DFT results

a collision-limit estimate on PBE0-D3(BJ) gives the gas-phase reaction V(OH)4 → V(OH)3 + OH (remark: not checked against measurements) a log10 k$_{∞}$ (s⁻¹), upper bound, 200 °C of -21.9, a log10 k$_{∞}$ (s⁻¹), upper bound, 300 °C of -14.7 and a log10 k$_{∞}$ (s⁻¹), upper bound, 400 °C of -9.7.
r2SCAN+rVV10 on rescaled PBEsol geometries predicts that the Au impurity on the (0001) surface of hexagonal elemental ruthenium [P6$_{3}$/mmc] ((01$\bar{1}$9) vicinal, no reconstruction, terraces averaging 10.5 Å in width separated by alternating A- and B-type steps, for the close-packed A-step with a square microfacet, coverage of one Au per 8.1 Å of step, with respect to Au replacing a first-layer Ru atom in the middle of the terrace) (remark: not checked against measurements) has a relative energy of the solute on a step-edge Ru lattice site of -0.30 eV, an E$_{site}$ (solute replacing top-layer Ru at the step foot) of 0.49 eV, a site energy E$_{site}$ as an adatom attached to the step edge (bulk reference for the extra host Ru atom) of -0.21 eV and an energy of the terrace adatom site, with the extra Ru atom at its bulk chemical potential of 0.59 eV.